DFT results

Pt7Ag4 [Cm] by r²SCAN -> nearest neighbours (Pt–Ag) 2.75 Å, nearest neighbours (Pt–Pt) 2.75 Å, nearest neighbours (Ag–Ag) 2.76 Å
vesignieite (BaCu3V2O8(OH)2) [C2/m] by r2SCAN shifted to the HSE06 gap -> onset of direct absorption at 1 per μm 3.63 eV, calculated onset above band gap 0.15 eV, onset of direct absorption at 10 per μm 4.23 eV, direct absorption at 589 nm 0.00 per μm, efficiency of an ideal solar cell 0.5 μm thick by direct absorption 0.5 %
HfTiZn [P4/nmm] by r²SCAN -> permittivity at 633 nm (ε1) 5.2, permittivity at 633 nm (ε2) 24
MnAu8In2 [Immm] by r²SCAN -> states at Fermi level with spin-orbit coupling 0.34 per eV per atom
SrRh2Sb2 [C2/m] by r²SCAN -> unscreened plasma energy of free electrons 3.75 eV, least unscreened plasma energy over polarisations 3.21 eV, lowest plasmon 12.96 eV, sunlight absorbed by an opaque piece 51 %, daylight through a 10 nm film 32 %, width of hyperbolic range 0.00 eV
SrMgSn2Cl8 [P2/m] by r2SCAN+rVV10 -> volume 28 Å³ per atom
NiPd2S2 [Ibam] by r²SCAN -> permittivity at 633 nm (ε1) -2.9, permittivity at 633 nm (ε2) 20
Rb6O(AsO4)Cl [F-43m] by r2SCAN+rVV10 -> mean Bader basin volume (Rb) 30.0 Å³, mean Bader basin volume (As) 8.3 Å³, mean Bader basin volume (O) 19.6 Å³, mean Bader basin volume (Cl) 50.0 Å³
Mg2SiS4 [I-42m] by r²SCAN -> hole mass (in the ab plane) 1.8 m_e, hole mass (along c) 3.5 m_e
La23Mg4Ni7 [P6_3mc] by r²SCAN -> formation energy -0.2 eV per atom
Sc4Ir7Sn6 [Im-3m] by r²SCAN (remark: metallic, and in good metals electrons carry most of the heat) -> bulk over shear modulus 1.85, longitudinal sound speed 4.90 km/s, transverse sound speed 2.74 km/s, mean sound speed 3.05 km/s, Debye temperature 345 K, minimum lattice thermal conductivity 0.83 W/(m K)
Nb4MnRu5 [C2/m] by r²SCAN -> volume 15 Å³ per atom